| Formula | Space group | System | Functional | Remark | Result |
|---|---|---|---|---|---|
| oxygen interstitial in low-density a-InGaZnO4 with a density of 5.53 g cm⁻³ | - | at a site where it rests at charge 0 as a peroxide ion, with O bonded to Zn at 2.05 Å, Zn at 2.05 Å, Zn at 2.35 Å, and O bonded to Zn at 2.14 Å, In at 2.20 Å, In at 2.26 Å | DD-PBE0 | a learned potential made the glass; not checked against measurements, and a related check on crystals missed; a single hole may be bound too weakly; one site in one model | effective electron correlation energy (U) -0.41 eV |
| gaseous Ni(NMe2)2 | - | name: bis(dimethylamido)nickel | ωB97M-V//ωB97X-D3(BJ) | a ground state's spin is unsure; spin-contaminated | N 2p component of the MO emptied upon vertical ionization 70 %; H 1s component of the MO emptied upon vertical ionization 15 %; Ni 3d component of the MO emptied upon vertical ionization 12 %; root-mean-square radius of the orbital emptied on vertical ionisation 1.6 Å |
| gas-phase reaction Ta(iPr)Cl4 → TaCl4 + iPr | - | - | r2SCAN-D4//PBE0-D3(BJ) | - | ΔH_diss(298 K) of the bond 183.9 kJ mol⁻¹ |
| a-In–Ga–Zn–O with cation ratio In:Ga:Zn = 5:1:3 | - | O atom (bonded to 3 In and 1 Zn; 3.53 Å from the defect) at an O vacancy (charge +2; the missing O was bonded to 3 In and 1 Zn; nearest metals Zn at 2.1 Å, In at 2.5 Å, In at 2.8 Å, In at 2.9 Å and Zn at 3.2 Å) | LAK on r2SCAN geometries | such values missed their lab check; a learned potential made the glass; includes a lasting rearrangement of the glass | ¹⁷O QCC (C_Q) -2.90 MHz |
| TaC | Fm-3m | shear displacement of 1/2[1-10] across the (110) slip plane, under 2% compressive biaxial strain in the plane | r2SCAN meta-GGA | - | magnitude of the slip vector 3.092 Å |
| ZrO2(-111) (monoclinic, clean surface) | - | ordered monolayer of the phosphonic acid C4H11O3P (R-PO(OH)2 → RPO3H* + H*, R = butyl, H* on a surface anion), 4.51 molecules per nm², 2 per cell | rev-vdW-DF2 | this kind of calculation missed its lab check; a proton has passed between the heads, so the equation gives their average form | monolayer thickness (top atom of the uncoated surface to top atom of the molecules, excluding H) 7.3 Å |
| gas-phase DEA reaction SiHF2 + e⁻ → SiHF⁻ + F | - | - | r2SCAN-D4//ωB97X-D3(BJ) | not checked against measurements | 0 K thermochemical threshold energy 4.53 eV |
| diamond cubic Si | Fd-3m | pair made of a substitutional carbon dopant and cobalt at an interstitial site, charge 0, spin 1/2, about C2v symmetry, nucleus: Si with 1 C at 1.99 Å, 1 Co at 2.37 Å and 3 Si at 2.44 to 2.46 Å, 2.37 Å from the atom with the most spin, mean of 2 alike | r2SCAN on HSE06 geometries | - | integrated spin magnetization in the atom's Voronoi volume 0.015 electrons |
| the gas-phase dissociation GaFCl → GaF + Cl | - | - | B2GP-PLYP-D3(BJ)//ωB97X-D3(BJ) | not checked against measurements | 0 K bond dissociation energy 1.85 eV |
| surface-bound CH3CH2CH2N(CH3)CH3 on aluminum-terminated θ-CuAl2(001) | - | - | optB88-vdW//rev-vdW-DF2 | the same calculation in rev-vdW-DF2 missed its lab check on binding energies | free energy of adsorption with harmonic vibrational contributions at 200 °C and 10 Pa 0.25 eV; free energy of adsorption with harmonic vibrational contributions at 300 °C and 10 Pa 0.52 eV; free energy of adsorption with harmonic vibrational contributions at 400 °C and 10 Pa 0.80 eV |
| monoclinic HfO2 | P2_1/c | pair made of fluorine substituting for oxygen and fluorine at an interstitial site, charge +1, spin 1/2, on the O site with 3 Hf at a mean 2.08 Å, about C1 symmetry, nucleus: Hf with 7 O at 2.04 to 2.24 Å, 4.24 Å from the atom with the most spin | HSE06 hybrid DFT | a lower, rearranged state exists; the isotropic part lacks core polarization | isotropic hyperfine coupling constant of ¹⁷⁷Hf 11.3 MHz; b(¹⁷⁷Hf) in A∥ = a + 2b 2.70 MHz |
| NiSi | Pnma | B migration by the interstitial mechanism, at the highest saddle for diffusion along [100], B next to 3 Si and 3 Ni | r2SCAN meta-GGA | - | nearest B–Si separation 1.90 Å; nearest B–Ni separation 1.90 Å; B offset from the nearest ideal Si position 1.42 Å; B hop length 2.14 Å |
| surface of dried amorphous SiO2, with exposed Si atoms under strain and 1.4 free OH per square nanometre | - | C atom (bonded to 3 C) of intact adsorbed benzaldehyde, coverage 0.69 per nm² | HSE06 ΔSCF on r2SCAN+rVV10 geometries | its lab check passed, but had no case like this; one small patch, and a learned potential made the glass; the surface is metastable, as it has a lower form; at best metastable, as a reacted form is lower | binding energy Eb of the carbon 1s level with respect to the vacuum level of the surface without adsorbates (calibrated to one measured line) 291.69 eV |
| cubic In2O3 | - | pair made of fluorine substituting for oxygen and gallium substituting for indium, charge +1, on the In site with 6 O at 2.13 to 2.23 Å, atom: F with 3 In at 2.18 to 2.28 Å, 1 Ga at 2.66 Å and 4 O at 2.71 to 2.80 Å, part of the defect | PBEsol ΔSCF on r2SCAN geometries | such values missed their lab check, which had only other elements | F 1s BE shift referenced to the fluorine-on-oxygen defect with charge +1 -0.20 eV |
| diffusion of the Al self-interstitial along the coincidence interface of Al3Sc(111) with Ti(0001) | - | matched at 1:4 surface cells, rotated by 0°, Ti strained by -1.6% and -1.6% | RPBE | the same calculation in r2SCAN missed its lab check; an idealized interface; metastable, as the host can rebuild around the defect | activation energy for migration along [10-1] 0.10 eV; activation energy for migration along [-12-1] 0.10 eV; migration barrier along the easiest direction, referenced to bulk 0.04 eV; migration barrier in the easiest direction minus the bulk's, plus the segregation energy -0.66 eV |
| RhSi | Pnma | (201) surface, outer planes as cut: RhSi/RhSi/Rh/Si at depths of 0.0/1.0/1.3/1.6 Å, axes: 5.6 × 3.1 × 6.4 Å | RPBE//rev-vdW-DF2 | not checked against measurements | work function Φ 4.55 eV |
| the reaction CH2CH(CH2)O* → CH2CHCH2* + O* on Mo(111) | - | - | r2SCAN+rVV10//rev-vdW-DF2 | the same calculation in rev-vdW-DF2 missed its lab check | transition-state energy relative to the adsorbed reactant 0.44 eV |
| amorphous In-Zn oxide (In:Zn = 1:1) | - | O atom (bonded to 1 In and 3 Zn; 3.02 Å from the defect) at interstitial H (charge -1; as a hydroxyl; nearest metals Zn at 2.5 Å, In at 2.6 Å, In at 2.7 Å, Zn at 2.8 Å and In at 2.8 Å) | LAK on r2SCAN geometries | such values missed their lab check; a learned potential made the glass; it may ionize in a larger cell; metals trap two of the electrons, and in HSE06 such forms are almost never as stable as charge +1; includes a lasting rearrangement of the glass; the sign means little, as η is near 1 | ¹⁷O QCC (C_Q) -1.75 MHz |
| a-In–Ga–Zn–O with cation ratio In:Ga:Zn = 4:2:3 | - | O atom (bonded to 2 In and 1 Zn at 1.90 to 2.17 Å), defect-free, quenched sample 4 | r2SCAN with semicore states | such values missed their lab check; a learned potential made the glass | ¹⁷O QCC (C_Q) 6.20 MHz |
| F⁺ fragment ion production via e⁻ + SF2Br → SFBr + F⁺ + 2e⁻ in the gas phase | - | - | PBE0-D3(BJ)//ωB97X-D3(BJ) | not checked against measurements | 0 K thermochemical threshold energy 19.63 eV |
| OH-functionalized 4H-SiC(0001) with one group on each top-layer Si atom | - | reaction O-H* + MoF6 → O-MoF5* + HF, 0.98 nm² cell | optB88-vdW//r2SCAN+rVV10 | r2SCAN+rVV10 missed its lab check on barriers; a higher saddle may lie on the way; on the hexagonally stacked one of this polytype's two terraces | ETS relative to the separated reactants -0.06 eV |
| cubic diamond (C) | - | pair made of a substitutional boron dopant and a substitutional magnesium dopant, in its lowest form at each charge | r2SCAN meta-GGA | - | relaxation volume in charge state 0 11.1 Å^3; (dE_f/dε_∥)_min over orientations, (001) biaxial strain, tension positive, q = 0 -600 meV/%; maximum dE_f/dε over defect orientations for biaxial tensile strain in the (001) plane, charge state 0 -533 meV/%; dE_f/dε for uniaxial stress ∥ [110] (ε > 0 in tension, q = 0, min. over orientations) -343 meV/%; rate of change of the formation energy with uniaxial-stress tensile strain along [110], q = 0, highest value over orientations -250 meV/% |
| amorphous In-Zn oxide (In:Zn = 1:3) | - | metal atom (of those within 4 Å) whose 1s level changes most at an O vacancy (charge +2) | LAK ΔSCF on r2SCAN geometries | not checked against measurements; a learned potential made the glass; without the cell's charged background, about 0.2 eV higher per unit of positive charge; some sites include a lasting rearrangement of the glass | avg. ΔBE(Zn 2p) (15 Zn sites, vs. mean Zn BE of the defect-free film) 0.39 eV; minimum Zn 2p core-level shift (CLS) across 15 Zn sites, referenced to the mean Zn binding energy in the defect-free film -0.04 eV; Zn 2p BE shift vs. the defect-free film's Zn mean (highest of 15 sites occupied by Zn) 0.62 eV; site-averaged Zn 2p CLS in 3-fold oxygen coordination (7 sites, site BE minus mean Zn BE in the defect-free film) 0.51 eV; site-averaged Zn 2p CLS in 4-fold oxygen coordination (8 sites, site BE minus mean Zn BE in the defect-free film) 0.29 eV |
| O_i defect in amorphous In-Ga oxide, cation ratio In:Ga = 1:1 | - | at a site where it rests at charge 0 as a peroxide ion, with O bonded to Ga at 1.96 Å, Ga at 2.01 Å, and O bonded to Ga at 1.89 Å | HSE06 (relaxed in HSE06) | a learned potential made the glass; not checked against measurements, and a related check on crystals missed; the RPA puts such levels lower in energy; one site in one model | E_CBM - E(0/2-) 0.97 eV |